Calculated properties

crystal  symmetry  system  theory  remark  result
tetragonal dimagnesium titanate(001) surface  -  -  band alignment (HSE06, as a correction to r2SCAN)  -  HSE06 conduction band offset relative to GaN 1.30 eV; E_v(GaN) − E_v at the HSE06 level 0.82 eV; HSE06 limiting barrier height from GaN at the most stable surface 0.82 eV
Ca2V2O7  C2/m  (110) surface, against: GaN  band alignment (HSE06, as a correction to r2SCAN)  -  HSE06 conduction band offset relative to GaN 0.13 eV; E_v(GaN) − E_v at the HSE06 level 1.58 eV; HSE06 limiting barrier height from GaN at the most stable surface 0.13 eV
triclinic La₂B₄O₉(101̄) surface  P1̄  -  band alignment (HSE06, as a correction to r2SCAN)  about 1.4 eV more on a face of like energy  HSE06 conduction band offset relative to GaN 2.10 eV
ordered inverse spinel magnesium indate(001) surface  P4₁22  against: GaN  band alignment (HSE06, as a correction to r2SCAN)  about 0.4 eV less on a face of like energy  HSE06 conduction band offset relative to GaN -0.86 eV; HSE06 limiting barrier height from GaN at the most stable surface -0.86 eV
triclinic distrontium diphosphate(001) surface  P1̄  against: GaN  band alignment (HSE06, as a correction to r2SCAN)  from the mean of two faces 0.4 eV apart  HSE06 conduction band offset relative to GaN 3.15 eV; E_v(GaN) − E_v at the HSE06 level 0.67 eV; HSE06 limiting barrier height from GaN at the most stable surface 0.67 eV
hexagonal Bi₂Si₃O₉(0001) surface  P6₃/m  -  band alignment (HSE06, as a correction to r2SCAN)  -  HSE06 conduction band offset relative to GaN 3.01 eV; E_v(GaN) − E_v at the HSE06 level -0.94 eV; HSE06 limiting barrier height from GaN at the most stable surface -0.94 eV
two-layer pseudowollastonite (monocalcium silicate)  -  (100) surface plane, against: GaN  band alignment (HSE06, as a correction to r2SCAN)  -  HSE06 conduction band offset relative to GaN 2.65 eV; E_v(GaN) − E_v at the HSE06 level 0.69 eV; HSE06 min(CBO, VBO) vs. GaN 0.69 eV
hexagonal La₂Si₃O₉(101̄0) surface  P6₃/m  -  band alignment (HSE06, as a correction to r2SCAN)  -  HSE06 conduction band offset relative to GaN 1.81 eV; E_v(GaN) − E_v at the HSE06 level 1.25 eV; HSE06 limiting barrier height from GaN at the most stable surface 1.25 eV
wolframite-type scandium orthotantalate(010) surface  -  -  band alignment (HSE06, as a correction to r2SCAN)  -  HSE06 conduction band offset relative to GaN 0.84 eV; E_v(GaN) − E_v at the HSE06 level 1.80 eV; HSE06 limiting barrier height from GaN at the most stable surface 0.84 eV